{"formula": "Sr8InSn2", "sg": "C2/m", "xc": "r2SCAN meta-GGA", "spontaneous magnetization [T]": 0.017, "spin polarisation P(EF) [%]": 64}
{"formula": "Cr8P5", "sg": "Amm2", "xc": "r2SCAN meta-GGA", "plasma frequency [eV]": 1.66, "r.m.s. Fermi speed [×10⁵ m/s]": 1.89, "ρ·λ [×10⁻¹⁶ Ω m²]": 37.7, "ħω_p,min [eV]": 0.84, "largest principal plasma frequency [eV]": 2.32, "ρλ product along the best axis [×10⁻¹⁶ Ω m²]": 21.7}
{"formula": "Au5Ba2Pd5", "sg": "Pmmm", "xc": "r2SCAN meta-GGA", "Bader volume averaged over Ba sites [Å^3]": 24.4, "Bader volume averaged over Pd sites [Å^3]": 19.3, "Bader volume averaged over Au sites [Å^3]": 20.7}
{"formula": "Cu6GdNaO8", "sg": "Pm-3", "xc": "r2SCAN+U", "Bader volume averaged over Na sites [Å^3]": 7.1, "Bader volume averaged over Gd sites [Å^3]": 12.8, "Bader volume averaged over Cu sites [Å^3]": 10.3, "Bader volume averaged over O sites [Å^3]": 11.2}
{"formula": "La4P9Rh8", "sg": "Cmcm", "xc": "r2SCAN meta-GGA", "bare Drude plasma energy [eV]": 1.92, "smallest eigenvalue of the unscreened plasma frequency tensor [eV]": 1.30, "energy of the lowest-lying plasmon [eV]": 18.21, "solar absorptance αs (opaque) [%]": 50, "fraction of daylight transmitted by a 10-nm-thick film [%]": 27, "spectral extent of optical hyperbolicity [eV]": 0.00}
{"formula": "CoIrO6Sr3", "sg": "C2/c", "xc": "r2SCAN+U", "electric field gradient Vzz at Co [×10²¹ V/m²]": -4.59, "EFG asymmetry parameter η at the Co site": 0.27, "Co quadrupolar coupling constant CQ (absolute value) [MHz]": 46.6, "max. NQR freq. (Co) [MHz]": 9.91}
{"formula": "Ge4O9Sr", "sg": "P321", "xc": "r2SCAN + spin-orbit coupling", "r2SCAN gap with SOC [eV]": 4.05}
{"formula": "MnPd4Te", "sg": "C2/m", "xc": "r2SCAN meta-GGA", "total magnetic moment per atom [μB/atom]": 0.00}